Calculated properties

Cs3MgTiBr9 (space group P6322) by r²SCAN with independent particles and HSE06's gap, at long wavelengths -> static birefringence Δn (IPA) 0.002, n(0) (IPA) 1.89
MoO2Cl2 (space group Cmc21) by r²SCAN with independent particles and HSE06's gap, at long wavelengths -> static birefringence Δn (IPA) 0.310, n(0) (IPA) 2.12
LiMg11HgAu5Al6O24 (space group P-1) by r²SCAN with independent particles and HSE06's gap, at long wavelengths -> static birefringence Δn (IPA) 0.287, n(0) (IPA) 2.24
InS (space group P-3m1) by r²SCAN+rVV10 with independent particles and HSE06's gap, at long wavelengths -> static birefringence Δn (IPA) 0.150, n(0) (IPA) 2.57